{"formula": "strontium copper cobalt fluoride SrCuCo2F8", "sg": "Cmmm, No. 65", "xc": "PBEsol+DMFT", "maximum PM-phase persistent d-shell moment [Bohr magnetons]": 2.936, "largest equal-time local magnetic moment of any d shell [Bohr magnetons]": 2.947}
{"formula": "FePt8 intermetallic", "sg": "I4/mmm, No. 139", "case": "(100)-oriented surface, film thickness 8.3 Å", "xc": "PBEsol+DMFT", "maximum PM-phase persistent d-shell moment [Bohr magnetons]": 2.973, "largest equal-time local magnetic moment of any d shell [Bohr magnetons]": 3.103}
{"formula": "lithium ruthenium oxide LiRuO3", "sg": "P21/m, No. 11", "xc": "PBEsol+DMFT", "maximum PM-phase persistent d-shell moment [Bohr magnetons]": 0.606, "largest equal-time local magnetic moment of any d shell [Bohr magnetons]": 1.761, "quasiparticle mass enhancement 1/Z": 1.653}
{"formula": "Mn3Co4Pt", "sg": "P-4m2", "case": "Ga substituting for Co (site 3 of 3), 1 in 16", "xc": "PBEsol+DMFT", "maximum PM-phase persistent d-shell moment [Bohr magnetons]": 3.541, "largest equal-time local magnetic moment of any d shell [Bohr magnetons]": 3.709}
{"formula": "PtNi8 intermetallic", "sg": "I4/mmm, No. 139", "xc": "PBEsol+DMFT", "maximum PM-phase persistent d-shell moment [Bohr magnetons]": 0.340, "largest equal-time local magnetic moment of any d shell [Bohr magnetons]": 1.048, "quasiparticle mass enhancement 1/Z": 2.202}
{"formula": "Cu6YO8Cl", "sg": "Fm-3m, No. 225", "xc": "PBEsol+DMFT", "maximum PM-phase persistent d-shell moment [Bohr magnetons]": 0.426, "largest equal-time local magnetic moment of any d shell [Bohr magnetons]": 0.894}
{"formula": "BaSrMnO4", "sg": "I4mm", "xc": "PBEsol+DMFT", "maximum PM-phase persistent d-shell moment [Bohr magnetons]": 2.960, "largest equal-time local magnetic moment of any d shell [Bohr magnetons]": 3.166}
{"formula": "YCo2SiP", "sg": "I4mm", "case": "C substituting for P, 1 in 5", "xc": "PBEsol+DMFT", "maximum PM-phase persistent d-shell moment [Bohr magnetons]": 0.249, "largest equal-time local magnetic moment of any d shell [Bohr magnetons]": 1.399}
{"formula": "1T-vanadium(IV) selenide", "sg": "P-3m1, No. 164", "case": "N_Se center, 1 in every 18 substituted", "xc": "PBEsol+DMFT", "maximum PM-phase persistent d-shell moment [Bohr magnetons]": 0.859, "largest equal-time local magnetic moment of any d shell [Bohr magnetons]": 1.990}
{"formula": "VMnIr2", "sg": "P4/mmm", "xc": "PBEsol+DMFT", "maximum PM-phase persistent d-shell moment [Bohr magnetons]": 2.065, "largest equal-time local magnetic moment of any d shell [Bohr magnetons]": 2.765}
{"formula": "manganese palladium sulfide MnPdS2", "sg": "R-3m, No. 166", "case": "(11-20)-oriented surface, film thickness 6.2 Å", "xc": "PBEsol+DMFT", "maximum PM-phase persistent d-shell moment [Bohr magnetons]": 3.879, "largest equal-time local magnetic moment of any d shell [Bohr magnetons]": 4.007}
{"formula": "CoPd6Zn", "sg": "P4/mmm", "xc": "PBEsol+DMFT", "maximum PM-phase persistent d-shell moment [Bohr magnetons]": 1.869, "largest equal-time local magnetic moment of any d shell [Bohr magnetons]": 1.973}
{"formula": "Pd8InGa2", "sg": "Immm", "case": "(001) surface, 6.1 Å film", "xc": "PBEsol+DMFT", "maximum PM-phase persistent d-shell moment [Bohr magnetons]": 0.022, "largest equal-time local magnetic moment of any d shell [Bohr magnetons]": 0.670}
{"formula": "MnAu3", "sg": "Fmmm", "xc": "PBEsol+DMFT", "maximum PM-phase persistent d-shell moment [Bohr magnetons]": 3.917, "largest equal-time local magnetic moment of any d shell [Bohr magnetons]": 3.993}
{"formula": "CoNiCu3Al5 intermetallic", "sg": "P4mm, No. 99", "case": "(110)-oriented surface, film thickness 6.2 Å", "xc": "PBEsol+DMFT", "maximum PM-phase persistent d-shell moment [Bohr magnetons]": 0.466, "largest equal-time local magnetic moment of any d shell [Bohr magnetons]": 1.421, "quasiparticle mass enhancement 1/Z": 1.437}
{"formula": "V2AlN", "sg": "R-3m", "case": "(11-20) surface, 5.7 Å film", "xc": "PBEsol+DMFT", "maximum PM-phase persistent d-shell moment [Bohr magnetons]": 0.543, "largest equal-time local magnetic moment of any d shell [Bohr magnetons]": 1.935, "quasiparticle mass enhancement 1/Z": 1.445}
{"formula": "SrMnGa2Ge", "sg": "P2/m", "xc": "PBEsol+DMFT", "maximum PM-phase persistent d-shell moment [Bohr magnetons]": 0.809, "largest equal-time local magnetic moment of any d shell [Bohr magnetons]": 2.119}
{"formula": "Cu6SnO8", "sg": "Fm-3m", "xc": "PBEsol+DMFT", "maximum PM-phase persistent d-shell moment [Bohr magnetons]": 0.810, "largest equal-time local magnetic moment of any d shell [Bohr magnetons]": 0.927}
{"formula": "nickel indium carbide Ni3InC", "sg": "R-3m, No. 166", "case": "N_C center, 1 in every 7 substituted", "xc": "PBEsol+DMFT", "maximum PM-phase persistent d-shell moment [Bohr magnetons]": 0.057, "largest equal-time local magnetic moment of any d shell [Bohr magnetons]": 1.024}
{"formula": "manganese aluminum silicide MnAlSi", "sg": "P4/nmm, No. 129", "xc": "PBEsol+DMFT", "maximum PM-phase persistent d-shell moment [Bohr magnetons]": 1.430, "largest equal-time local magnetic moment of any d shell [Bohr magnetons]": 2.268, "quasiparticle mass enhancement 1/Z": 3.147}
{"formula": "V2Mn3Ru3", "sg": "R3m", "case": "Ag substituting for Ru (site 2 of 3), 1 in 12", "xc": "PBEsol+DMFT", "maximum PM-phase persistent d-shell moment [Bohr magnetons]": 3.585, "largest equal-time local magnetic moment of any d shell [Bohr magnetons]": 3.753}
{"formula": "niobium tungsten oxide NbWO4", "sg": "I41md, No. 109", "case": "neutral Vac_Nb center, cell size N_atoms = 36", "xc": "PBEsol+DMFT", "maximum PM-phase persistent d-shell moment [Bohr magnetons]": 0.132, "largest equal-time local magnetic moment of any d shell [Bohr magnetons]": 1.447}
{"formula": "W3Al8 intermetallic", "case": "film, in (100) orientation,, ~13 Å slab cut parallel to {320} of the tetragonal parent structure, with Co occupying the outermost Al sites", "xc": "PBEsol+DMFT", "maximum PM-phase persistent d-shell moment [Bohr magnetons]": 0.734, "largest equal-time local magnetic moment of any d shell [Bohr magnetons]": 1.502, "quasiparticle mass enhancement 1/Z": 1.393}
{"formula": "hafnium tungsten titanium oxide HfWTi2O8", "sg": "Cmmm, No. 65", "case": "neutral Hf_Ti center, cell size N_atoms = 24", "xc": "PBEsol+DMFT", "maximum PM-phase persistent d-shell moment [Bohr magnetons]": 0.178, "largest equal-time local magnetic moment of any d shell [Bohr magnetons]": 1.225}
{"formula": "L12 Pt3Co", "case": "Nb_Co center, dopant: Nb, 11.1%", "xc": "PBEsol+DMFT", "maximum PM-phase persistent d-shell moment [Bohr magnetons]": 1.677, "largest equal-time local magnetic moment of any d shell [Bohr magnetons]": 1.933}
{"formula": "FeCoNi2 intermetallic", "sg": "P-3m1, No. 164", "case": "neutral Vac_Fe center, cell size N_atoms = 36", "xc": "PBEsol+DMFT", "maximum PM-phase persistent d-shell moment [Bohr magnetons]": 2.180, "largest equal-time local magnetic moment of any d shell [Bohr magnetons]": 2.565}
{"formula": "cubic dimagnesium silicide", "case": "Nb_Mg center, dopant: Nb, 6.25%", "xc": "PBEsol+DMFT", "maximum PM-phase persistent d-shell moment [Bohr magnetons]": 0.847, "largest equal-time local magnetic moment of any d shell [Bohr magnetons]": 2.001}
{"formula": "B2 TiRu", "sg": "Pm-3m", "case": "La substituting for Ti, 1 in 16", "xc": "PBEsol+DMFT", "maximum PM-phase persistent d-shell moment [Bohr magnetons]": 0.059, "largest equal-time local magnetic moment of any d shell [Bohr magnetons]": 1.559}
{"formula": "NbTaSi2P2", "sg": "P4mm, No. 99", "xc": "PBEsol+DMFT", "maximum PM-phase persistent d-shell moment [Bohr magnetons]": 0.044, "largest equal-time local magnetic moment of any d shell [Bohr magnetons]": 1.696, "quasiparticle mass enhancement 1/Z": 1.025}
{"formula": "Au3Cu intermetallic", "sg": "Pm-3m, No. 221", "case": "Mn_Cu center, dopant: Mn, 25%", "xc": "PBEsol+DMFT", "maximum PM-phase persistent d-shell moment [Bohr magnetons]": 4.007, "largest equal-time local magnetic moment of any d shell [Bohr magnetons]": 4.078}
{"formula": "strontium cobalt nickel phosphide SrCoNiP2", "sg": "I-4m2, No. 119", "case": "neutral Ni_Co center, cell size N_atoms = 25", "xc": "PBEsol+DMFT", "maximum PM-phase persistent d-shell moment [Bohr magnetons]": 0.278, "largest equal-time local magnetic moment of any d shell [Bohr magnetons]": 1.408}
{"formula": "ZrTiSn intermetallic", "sg": "I4/mmm, No. 139", "case": "(100)-oriented surface, film thickness 7.9 Å", "xc": "PBEsol+DMFT", "maximum PM-phase persistent d-shell moment [Bohr magnetons]": 0.799, "largest equal-time local magnetic moment of any d shell [Bohr magnetons]": 1.818, "quasiparticle mass enhancement 1/Z": 1.377}